Simulation summary

## elemental silicon, Au–H defect pair (Au_Si–H_i), charge 0, Cs symmetry, atom: the defect's H, with 1 Si and 1 Au as neighbours
r2SCAN meta-GGA results
remark: the ground state's spin is unsure
largest eigenvalue of the on-site force-constant matrix (all other atoms held fixed): 9.05 eV/Å²
intermediate principal value of the onsite force-constant tensor Φ_ii (all other atoms clamped): 3.80 eV/Å²
smallest eigenvalue of the on-site force-constant matrix with all other atoms held fixed: 0.56 eV/Å²
harmonic zero-point energy difference (H minus D): 53 meV

## monoclinic hafnium(IV) oxide (P21/c), C–C defect pair (C_O–C_O), charge -2, at a 4-fold site of O and a 3-fold site of O, C1 symmetry, atom: the other of the defect's two C, with 1 C and 4 Hf as neighbours
r2SCAN meta-GGA results
largest eigenvalue of the on-site force-constant matrix (all other atoms held fixed): 30.8 eV/Å²
intermediate principal value of the onsite force-constant tensor Φ_ii (all other atoms clamped): 24.3 eV/Å²
smallest eigenvalue of the on-site force-constant matrix with all other atoms held fixed: 7.53 eV/Å²